{"compound": "CaMgAg5", "space_group": "I-4m2", "system": "(100) surface, 10.6 Å film", "method": "DFT-PBEsol", "remark": "doubtful", "density of states within about 0.2 eV of the Fermi level [states/eV per atom]": 0.378}
{"compound": "AuAlClBr3", "system": "sheet", "method": "DFT-r2SCAN", "remark": "doubtful", "electron affinity [eV]": 3.31}
{"compound": "RbAg3CdC6N6", "space_group": "P312, trigonal", "system": "v_{N}[0], supercell size: 34 atoms", "method": "DFT-HSE06", "calculated gap between filled and empty levels [eV]": 1.714, "net spin moment of the cell [μB]": 1, "largest spin moment on one atom [μB]": 0.427}
{"compound": "WTi2VO8", "space_group": "Cmmm", "system": "(100) surface, 9.8 Å film", "method": "r²SCAN+D3(BJ)", "remark": "not the ground state", "magnetic moment [μB/atom]": 0.25}
{"compound": "AgCu4Sn", "space_group": "F-43m, cubic", "system": "Al_{Sn}, site fraction 1/4", "method": "DFT-r2SCAN", "lattice constant a [Å]": 6.943, "mean distance from the doped site to its 16 nearest neighbours [Å]": 2.868, "change in volume per atom [%]": -1.451}
{"compound": "Sr3BeN2O", "space_group": "P4/mmm", "system": "(110) surface, 5.3 Å film", "method": "HISS", "electron affinity [eV]": 1.43}
{"compound": "Mn5Ge", "space_group": "Cmmm", "system": "(100) surface, 5.6 Å film", "method": "DFT-r2SCAN", "remark": "doubtful", "work function [eV]": 4.44}
{"compound": "MoPt2Si3", "space_group": "Pmc21", "system": "V substituting for Mo, 1 in 4", "method": "DFT-PBEsol", "substitution energy [eV]": 0.00}
{"compound": "Cr2Ag2SbS6", "space_group": "C2/m, monoclinic", "system": "(010) facet, 16.1 Å thick layer", "method": "DFT-r2SCAN", "magnetic moment [μB/atom]": 0.45}
{"compound": "Mg3In2SnO8", "space_group": "Cm, monoclinic", "system": "v_{Mg}[0] (site 1 of 3), supercell size: 28 atoms", "method": "DFT-PBEsol", "net spin moment of the cell [μB]": 2, "largest spin moment on one atom [μB]": 0.657}
{"compound": "CaIn2O4", "space_group": "Cmcm", "system": "N substituting for O (next to 2 Ca and 3 In), 1 in 16", "method": "AM05", "net spin moment of the cell [μB]": 1, "largest spin moment on one atom [μB]": 0.589}
{"compound": "MnCN2 (manganese carbodiimide)", "space_group": "R-3m, rhombohedral", "system": "O_{N}, site fraction 1/16", "method": "PBEsol+U", "remark": "doubtful", "net spin moment of the cell [μB]": 0.091, "largest spin moment on one atom [μB]": 4.572}
{"compound": "Ta3Nb4C2N5", "space_group": "P3m1", "system": "Si substituting for C (site 1 of 2), 25% Si", "method": "DFT-r2SCAN", "lattice constant a [Å]": 2.971, "lattice constant c [Å]": 20.73, "mean distance from the doped site to its 6 nearest neighbours [Å]": 2.676, "change in volume per atom [%]": 2.929}
{"compound": "Be2HgZnS4", "space_group": "Cm, monoclinic", "system": "(010) facet, 3.7 Å thick layer", "method": "DFT-HSE06", "calculated smallest direct gap [eV]": 4.042}
{"compound": "Cs2TeCl4Br2", "space_group": "I4/mmm, tetragonal", "system": "(100) facet, 11.3 Å thick layer", "method": "v2-sregTM", "electron affinity [eV]": 3.74}
{"compound": "Ta2WMoS8", "space_group": "Imm2", "system": "O substituting for S (site 3 of 4), 1 in 16", "method": "DFT-r2SCAN", "remark": "doubtful: it includes the strain energy of another functional's geometry", "substitution energy [eV]": -2.13}
{"compound": "LaPt4Ge12", "space_group": "Im-3, cubic", "system": "H_{i}[0], 34 atoms per supercell, pure elements as reference", "method": "DFT-r2SCAN", "formation energy [eV]": 0.30}
{"compound": "Nb2Ru3In", "space_group": "P4/mmm, tetragonal", "system": "(110) facet, 4.5 Å thick layer", "method": "BEEF-vdW", "work function [eV]": 4.66}
{"compound": "ordered MoSe0.5Te1.5", "space_group": "Cm, monoclinic", "system": "sheet, number of layers: 2", "method": "rSCAN", "remark": "doubtful", "electron affinity [eV]": 4.40}
{"compound": "AgSnMnTe3", "system": "(001) film, about 9 Å thick (on the ordered crystal's own axes), with Se for the outermost Te", "method": "DFT-PBEsol", "magnetic moment [μB/atom]": 0.67}
{"compound": "BaSrFe2Rh2P4", "space_group": "C222, orthorhombic", "method": "MACE-MPA-0 (machine-learned potential)", "formation energy [eV/atom]": -0.86}
{"compound": "Pd6Cu2Ge", "space_group": "P-62m, hexagonal", "method": "DFT-PBEsol", "lowest optical phonon at the zone centre (negative if imaginary) [cm⁻¹]": 69.24}
{"compound": "Ba2HfNbO6", "space_group": "Fm-3m, cubic", "method": "DFT-PBEsol", "density of states within about 0.4 eV of the Fermi level [states/eV per atom]": 0.227, "shear modulus (Hill average) [GPa]": 97.36, "Young's modulus (Hill average) [GPa]": 247.5, "elastic constant C11 [GPa]": 352.5, "elastic constant C12 [GPa]": 94.23, "elastic constant C44 [GPa]": 80.48}
{"compound": "Nb2MoN3", "space_group": "P-6m2, hexagonal", "system": "O_{N} (site 2 of 3), site fraction 1/24", "method": "DFT-PBEsol", "density of states within about 0.4 eV of the Fermi level [states/eV per atom]": 0.436}